3-fold coordinated fluorine atom in a 3.2 nm HfO2 dielectric (1.3 nm SiO2 underlayer, +0.2 V dipole) by HSE06 -> binding energy 0.000 eV